Calculated properties

| Compound | Space group | Case | Theory | Result |
|---|---|---|---|---|
| trigonal TiMoC | P3m1 | (11-20) facet, 7.5 Å film | GGA-PBE | mean NN distance 2.055 Å; slab thickness between the outermost nuclei 5.974 Å; minimum atomic pair distance r_min 1.989 Å |
| TiMo5 | P2/m | (100) surface, 5.5 Å film | GGA-PBEsol | mean NN distance 2.516 Å; slab thickness between the outermost nuclei 4.000 Å; minimum atomic pair distance r_min 2.466 Å |
| wurtzite magnesium selenide | P6₃mc | (11-20) facet, 4.2 Å film | GGA-PBEsol | mean NN distance 2.504 Å; slab thickness between the outermost nuclei 2.450 Å; minimum atomic pair distance r_min 2.504 Å |
| rhombohedral thallium(I) oxide (Tl₂O) | R-3m | 2D slab, 2 layers | PBE+D3(BJ) | mean NN distance 2.557 Å |
| trigonal lutetium fluoride (LuF₃) | P-3m1 | (10-10) facet, 6.7 Å film | GGA-PBE | mean NN distance 2.154 Å; slab thickness between the outermost nuclei 5.361 Å; minimum atomic pair distance r_min 2.140 Å |
| tetragonal IrNiCuAl₃ | P4mm | (110) facet, 6.3 Å film | GGA-PBE | mean NN distance 2.521 Å; slab thickness between the outermost nuclei 4.588 Å; minimum atomic pair distance r_min 2.413 Å |
| rhombohedral NaMoO₂ | R-3m | (11-20) facet, 7.1 Å film | r²SCAN | mean NN distance 2.104 Å; slab thickness between the outermost nuclei 6.338 Å; minimum atomic pair distance r_min 1.984 Å |
| trigonal Na₃Li₃Sb₂ | P3m1 | (11-20) facet, 10.1 Å film | GGA-PBE | mean NN distance 2.887 Å; slab thickness between the outermost nuclei 8.295 Å; minimum atomic pair distance r_min 2.645 Å |